DFT results

Compound, Space group, Case, Theory, Remark, Result
Bi4Se3Te3, "C2/m, No. 12", -, r2SCAN+D3(BJ), -, formation energy -0.34 eV/atom
Hf2ZrSe6, -, sheet, RPBE, -, ionization energy 5.36 eV
SnGe2SeTe2 (11-20), "P3m1, No. 156", 6.3 Å thick film, HSE06@PBE, -, ionization energy 5.09 eV
SnSi2CGe2, "P3m1, No. 156", "neutral tin vacancy, 24-site supercell", DFT-HSE06, "doubtful: the moment doesn't fit the electron count, so bands are partly filled on this k-mesh", theoretical gap between filled and empty levels 0.000 eV; net spin moment of the cell 1.5 μB; largest spin moment on one atom 0.192 μB